First-principles data

When Sr2Cu3O5 (Cmmm) is calculated with r2SCAN+SOC, the density of electronic states g(E) within roughly 0.4 eV on either side of the Fermi level is 0.254 states/eV per atom.
We ran SCAN on V2WSi3Ge3 (C2, #5) and found that its density of electronic states g(E) within roughly 0.4 eV on either side of the Fermi level is 0.420 states/eV per atom.
When a neutral H interstitial in A15 W3Si (Pm-3n) (32-atom cell) is calculated with r²SCAN, the density of electronic states g(E) within roughly 0.4 eV on either side of the Fermi level is 0.407 states/eV per atom.
When La2InSi2 (P4/mbm) is calculated with HSE, the density of electronic states g(E) within roughly 0.4 eV on either side of the Fermi level is 0.362 states/eV per atom.
We ran r²SCAN on Pb substituting for Sn in AgSn2 (I4/mmm) (1 in 18) and found that its density of electronic states g(E) within roughly 0.4 eV on either side of the Fermi level is 0.371 states/eV per atom.
We ran r2SCAN+SOC on a neutral La monovacancy (VLa) (next to 10 La and 2 Mg) in MgLa7 (Fm-3m, #225) (32-atom cell) and found that its density of electronic states g(E) within roughly 0.4 eV on either side of the Fermi level is 1.331 states/eV per atom.
We ran r²SCAN on Mn7Fe (Fm-3m) and found that its density of electronic states g(E) within roughly 0.4 eV on either side of the Fermi level is 0.780 states/eV per atom, its DOS spin polarization near EF is -56.94 % and its largest atomic spin magnetic moment is 3.805 Bohr magnetons.
When Cu-site Mg (MgCu) (site 1 of 2) in BaCu3O4 (Cmmm, #65) (1 in 12) is calculated with GGA-PBEsol, the density of electronic states g(E) within roughly 0.4 eV on either side of the Fermi level is 0.291 states/eV per atom, the DOS spin polarization near EF is 5.85 %, the total spin magnetic moment of the cell is 3.477 Bohr magnetons and the largest atomic spin magnetic moment is 0.399 Bohr magnetons.
When Ag3GeS4 (I-42m, #121) is calculated with r²SCAN, the density of electronic states g(E) within roughly 0.4 eV on either side of the Fermi level is 0.533 states/eV per atom.
We ran optB88-vdW on Pt-site Rh (RhPt) in A15 Nb3Pt (1 in 8) and found that its density of electronic states g(E) within roughly 0.4 eV on either side of the Fermi level is 1.108 states/eV per atom.
Measurements on Nb3FeS6 (P6322) find an ordered moment of 3.8 μB (for Fe, 4.2 K). We ran GGA-PBEsol on edgarite (Nb3FeS6) (P6322, #182) and found that its density of electronic states g(E) within roughly 0.4 eV on either side of the Fermi level is 0.378 states/eV per atom, its DOS spin polarization near EF is 4.56 % and its largest atomic spin magnetic moment is 0.541 Bohr magnetons.
We ran BEEF-vdW on La2Ni4AsPN2 (Amm2, #38) and found that its density of electronic states g(E) within roughly 0.4 eV on either side of the Fermi level is 0.682 states/eV per atom.
When N substituting for C in Ti4In2CO (P-3m1) (1 in 4) is calculated with GGA-PBEsol, the density of electronic states g(E) within roughly 0.4 eV on either side of the Fermi level is 0.574 states/eV per atom.
We ran GAM on Ta-site Re (ReTa) in θ-TaN (P-6m2, #187) (1 in 18) and found that its density of electronic states g(E) within roughly 0.4 eV on either side of the Fermi level is 0.187 states/eV per atom.
When a neutral Pd monovacancy (VPd) (site 3 of 4) in CaZr2Pd9 (P4/mmm, #123) (24-atom cell) is calculated with HSE, the density of electronic states g(E) within roughly 0.4 eV on either side of the Fermi level is 0.218 states/eV per atom.
When ordered Ta2Se1.5S1.5 (Pm, #6) is calculated with BEEF-vdW, the density of electronic states g(E) within roughly 0.4 eV on either side of the Fermi level is 0.416 states/eV per atom.